Calculated properties

Formula; System; Functional; Remark; Result
ZB InP; Ar_i center, lowest-energy structure on the migration pathway; HSE06 hybrid DFT; "a rival form or path lies close; the same calculation in r2SCAN missed its lab check"; isotropic principal value of the elastic dipole (positive if it expands the crystal) (charge 0) 10.8 eV
diamond-cubic Ge; nearest-neighbor C_Ge–Al_Ge pair, charge-state-specific ground-state geometry; DD-r²SCAN; -; isotropic principal value of the elastic dipole (positive if it expands the crystal) (charge -1, Fermi level at the valence band top) -12.0 eV